DFT results

SnAlBa₂P [P2₁/m] | DFT-r2SCAN | θ<sub>D</sub> from the mean sound velocity 209.3 K
YPtP [P-6m2] | DFT-PBEsol | θ<sub>D</sub> from the mean sound velocity 305.1 K
Cu2CdSiSe2Te2 [Fmm2] | DFT-r2SCAN | θ<sub>D</sub> from the mean sound velocity 237.0 K
cesium sodium oxide (Cs<sub>3</sub>NaO<sub>8</sub>) [C2/m, monoclinic] | DFT-PBEsol | θ<sub>D</sub> from the mean sound velocity 161.9 K
intermetallic NbCu<sub>2</sub> [P6/mmm, hexagonal] | DFT-r2SCAN | θ<sub>D</sub> from the mean sound velocity 437.1 K
MgZr<sub>3</sub>Ir<sub>2</sub>NiZn<sub>2</sub> [Amm2, orthorhombic] | DFT-PBEsol | θ<sub>D</sub> from the mean sound velocity 295.3 K
intermetallic Fe<sub>3</sub>GaAl<sub>2</sub> [P4/mmm, tetragonal] | DFT-PBEsol | θ<sub>D</sub> from the mean sound velocity 565.3 K
Ir2In5 [C2/c] | DFT-r2SCAN | θ<sub>D</sub> from the mean sound velocity 217.7 K
In3P2As [I-4m2] | DFT-PBEsol | θ<sub>D</sub> from the mean sound velocity 272.3 K
HgZn<sub>5</sub>S<sub>5</sub>Se [P3m1, trigonal] | DFT (LDA) | θ<sub>D</sub> from the mean sound velocity 293.9 K
strontium calcium yttrium telluride (SrCa<sub>2</sub>YTe<sub>4</sub>) [P2/m, monoclinic] | DFT-HSE06 | θ<sub>D</sub> from the mean sound velocity 241.0 K
LuVPO [Pmma, orthorhombic], same cell size and shape as LuVAsO | DFT-PBEsol | θ<sub>D</sub> from the mean sound velocity 254.5 K
manganese molybdenum phosphide (MnMoP<sub>2</sub>) [P6<sub>3</sub>/mmc, hexagonal] | DFT-r2SCAN | θ<sub>D</sub> from the mean sound velocity 571.8 K
yttrium lutetium lanthanum oxide (YLuLa<sub>2</sub>O<sub>6</sub>) [P-3m1, trigonal] | DFT-PBEsol | θ<sub>D</sub> from the mean sound velocity 290.8 K
lead lanthanum bismuth oxide (Pb<sub>2</sub>LaBiO<sub>6</sub>) [C2/m, monoclinic], same cell size and shape as Ba<sub>2</sub>LaBiO<sub>6</sub> | DFT-r2SCAN | θ<sub>D</sub> from the mean sound velocity 229.9 K
KScSSe [R3m, rhombohedral] | DFT-PBEsol | θ<sub>D</sub> from the mean sound velocity 345.4 K